First-principles data

## bare m-HfO2(001) surface, surface Hf atom (bonded to 6 O, and to Cl of the adsorbate; 1.2 Å below the adsorbate-free surface's top heavy atom) beside intact adsorbed TaCl5, areal coverage of 0.95 per square nanometer
HSE06 ΔSCF on r2SCAN+rVV10 geometries results
remark: its lab check passed, but had no case like this; the surface is metastable, as it has a lower form; its calibration, in a metal, may not carry over; at best metastable, as a reacted form is lower; less sure for a transition metal in a compound
Hf 4f7/2 core ionization energy (relative to the vacuum level of the surface with no adsorbate, calibrated using one experimental peak): 22.43 eV